Within rev-vdW-DF2//r²SCAN+rVV10, the etch step (*N)SiF3 + HF(g) + HF(g) → *NH + HF(g) + SiF4(g) (HF breaking the last Si-N back bond, with a second HF as the proton's relay; once the site has reacted with 2 HF) on β-Si3N4(0001) with 6.0 F and 6.0 NH per nm² (1.50 nm² cell) (remark: r2SCAN+rVV10 missed its lab check on barriers) is found to have an activation barrier (from the adsorbed state) of 1.16 eV, a transition-state energy (relative to the separated reactants) of 0.35 eV and a reverse barrier (from the adsorbed products) of 1.68 eV.
Within r²SCAN+rVV10, the band of the Al-C stretch of CH3 bonded to Al (mixed with the rock of CH3 bonded to Al; one mode per cell) at the reacting site before the step Cl* + AlMe2* → AlMe2Cl (earlier: AlMe2Cl monomer dissociates at its bond to Cl) on clean (111) surface of iridium (1.0 nm² surface cell) is found to have a mean length of the stretching bonds of 1.942 Å, a Cartesian force constant between the bond's two atoms (along the bond) of 12.2 eV/Å² and a share of the named motion in the band of 53 %.
the gas-phase dissociative ionization e⁻ + YPhCl2 → YCl2⁺ + Ph + 2 e⁻ was studied in CCSD(T)//ωB97X-D3(BJ) (remark: not checked against measurements), where its thermochemical threshold energy at 0 K equals 10.16 eV.
The etch step (*O)3Si(CH3) + HF(g) + HF(g) → (*O)2SiF(CH3) + *OH + HF(g) (HF breaking the Si-O back bond, with a second HF as the proton's relay) on (101) face of α-cristobalite SiO2 carrying 4.9 Si-CH3 per nm² (cell area 1.63 nm²) was studied in r²SCAN+rVV10, where its length of the new Si-F bond in the product equals 1.62 Å and its length of the new O-H bond in the product equals 0.96 Å.
Nb at the Σ5 (001) twist boundary in face-centred cubic Rh (most favorable segregation site, 1 solute per 0.72 nm²) was studied in r2SCAN, where its shortest Nb-Rh distance from the solute equals 2.63 Å, its Bader charge of the Nb solute equals 1.52 e and its Voronoi volume of the Nb solute equals 13.9 Å³.
Within PBEsol on HSE06 geometries, Ca at the Sn position in tetragonal rutile SnO2 (charge 0, spin 1, about C2v symmetry, nucleus: Sn with 6 O at 2.06 to 2.07 Å, 3.63 Å from the atom with the most spin, mean of 2 alike) is found to have a net spin on the atom (in its Voronoi cell) of -0.001 electrons.
A surface Mo atom (bonded to O and 10 Mo, and to O of the adsorbate; 1.0 Å below the adsorbate-free surface's top heavy atom) beside reacted Hf(MeCp)2Me(OMe) (split into C13H17HfO (on Mo and O) and CH3 (on Mo)) on Mo(110)-(2×1) with 0.5 ML of O in threefold hollow sites (areal coverage of 0.55 per square nanometer) was studied in r²SCAN ΔSCF on r²SCAN+rVV10 geometries (remark: its lab check passed, but had no case like this; other products may be lower), where its core-level Mo 3d5/2 binding energy (from the Fermi level, calibrated to one measured line) equals 228.11 eV, its core-level Mo 3d5/2 binding-energy shift (relative to the substrate's own line) equals 0.22 eV, its initial-state part of the Mo 3d5/2 shift (relative to the substrate's own line) equals 0.38 eV and its final-state (screening) part of the Mo 3d5/2 shift (relative to the substrate's own line) equals -0.16 eV.
Within HSE06 band edges on the r²SCAN+rVV10 line-up, an orthorhombic (Pca2_1) Hf0.5Zr0.5O2(001) ferroelectric capacitor with Mo(110) electrodes at zero bias (8 cation layers thick, ordered cation sublattice, bcc Mo matched to the film's in-plane cell, single-domain model with abrupt interfaces, polarization taken relative to cubic fluorite, Pt-substituted first electrode plane at the top interface, polarization pointing toward that interface) (remark: this method missed its lab check; an electrode reconstructed) is found to have an electron barrier (interface that the polarization points away from) of 2.27 eV, an electron barrier (interface that the polarization points toward) of 3.64 eV, a hole barrier (interface that the polarization points away from) of 3.55 eV and a hole barrier (interface that the polarization points toward) of 2.18 eV.
polar orthorhombic (Pca21) HfO2 with La on 3.12% of the cation sites and V on 3.12% of the cation sites (stress-free, one quasi-random Hf30LaVO64 cell) was studied in PBEsol, where its mean static permittivity (at fixed strain) equals 26.3, its static permittivity along the long axis a (at fixed strain) equals 23.7, its static permittivity along b (at fixed strain) equals 28.5 and its static permittivity along the polar axis c (at fixed strain) equals 26.8.
diffusion of the pair of substitutional Si and a vacancy on Hf sites in bulk monoclinic HfO2 (Q = -4) was studied in DD-PBE0 (remark: the same calculation in r2SCAN missed its lab check; no finite-size charge correction), where its migration barrier equals 4.28 eV.
Within LDA on r²SCAN+rVV10 geometries, a wurtzite Al0.67Sc0.33N(0001) film sandwiched between two Pt(111) electrodes under short-circuit boundary conditions (8 cation planes thick, ordered alloy with zigzag chains of the rarer cation, fcc Pt strained to fit the film, abrupt single-domain model, polarized from bottom to top, with one N vacancy in the outermost layer at the top interface, one per 55 Å², neutral cell) (remark: not checked against measurements) is found to have a vacancy formation energy (relative to N2 at 0 K, uncorrected) of 2.04 eV.
Within HSE06 on r²SCAN geometries, a Ga atom (bonded to 4 O; 3.06 Å from the defect) at an O vacancy (charge +2; the missing O was bonded to 1 Ga and 2 Zn; nearest metals Zn at 2.5 Å, Zn at 2.5 Å, Ga at 2.8 Å, Ga at 3.1 Å and Ga at 3.4 Å) in amorphous ternary oxide containing gallium and zinc in a mole ratio of 1 to 1 (remark: such values missed their lab check; a learned potential made the glass; includes a lasting rearrangement of the glass) is found to have a quadrupole coupling C_Q of ⁷¹Ga of -19.4 MHz.
Within HSE06-D3(BJ)//r²SCAN+rVV10, the etch step F2(g) → F (on a further Si and a further Si) + F (on the site's neighbour Si), with the surface's Si-Si parted (the first reaction of F2 near the Si-Si back bond of (*Si)2(*SiH)SiH; biaxially strained by -2%) on Si(100)-2×1 with the dangling bond of every dimer atom saturated by one H (cell area 1.14 nm²) (remark: not checked against measurements) is found to have a reaction energy (from the separated reactants to the product) of -5.19 eV.
Pd at the Al position in CuAu-I AlGaAs2 (alloy with an ordered atomic arrangement) was studied in r2SCAN (remark: this charge state isn't settled), where its distance from the Pd atom to its nearest neighbour, As (charge -1) equals 2.45 Å and its displacement of the Pd atom from the lattice site (charge -1) equals 0.12 Å.
Within HSE06 on r²SCAN geometries, a Zn atom (bonded to 5 O; 3.66 Å from the defect) at an O vacancy holding one H (charge +1; as H on metal; the missing O was bonded to 2 In and 2 Zn; nearest metals In at 1.8 Å, In at 2.1 Å, Zn at 2.4 Å, Zn at 2.7 Å and Zn at 2.9 Å) in amorphous 5:1:6 indium-gallium-zinc oxide (remark: such values missed their lab check; a learned potential made the glass; includes a lasting rearrangement of the glass) is found to have a quadrupole coupling C_Q of ⁶⁷Zn of -12.8 MHz.
An In atom (with a share of the trapped electrons; neighbours O at 2.11, 2.19 and 2.19 Å; nearest metal Zn at 2.60 Å; 2.87 Å from the defect) at interstitial H (charge -1; as a hydroxyl; nearest metals Ga at 2.5 Å, Zn at 2.7 Å, Ga at 2.8 Å, Zn at 2.9 Å and In at 2.9 Å) in amorphous 1:3:6 indium-gallium-zinc oxide was studied in LAK ΔSCF on r²SCAN geometries (remark: not checked against measurements; a learned potential made the glass; metals trap two of the electrons, and in HSE06 such forms are almost never as stable as charge +1; includes a lasting rearrangement of the glass; without the cell's charged background, about 0.2 eV higher per unit of positive charge), where its core-level In 3d binding-energy shift (relative to its element's mean in the defect-free film) equals -0.53 eV.